DFT results

the Si2CGe (11-20) surface in R3m (3.5 Å thin film) was studied in PBEsol, where its mean distance to the nearest neighbour equals 1.943 Å, its distance between the film's outermost nuclei equals 2.741 Å and its shortest distance between two atoms equals 1.815 Å.
A nanosheet of MoSSe in P-3m1 (1-layer) was studied in r²SCAN+D3(BJ), where its mean distance to the nearest neighbour equals 2.447 Å, its height between the outermost atoms equals 3.215 Å and its lattice constant a equals 3.237 Å.
the VNbO4 (100) surface in P-421m (9.4 Å thin film) was studied in PBEsol, where its mean distance to the nearest neighbour equals 1.897 Å, its distance between the film's outermost nuclei equals 9.093 Å and its shortest distance between two atoms equals 1.829 Å.
Within LDA, the (110) surface of Sc3InAlN5 in I4mm (4.4 Å film) is found to have a mean distance to the nearest neighbour of 2.068 Å, a distance between the film's outermost nuclei of 2.319 Å and a shortest distance between two atoms of 1.930 Å.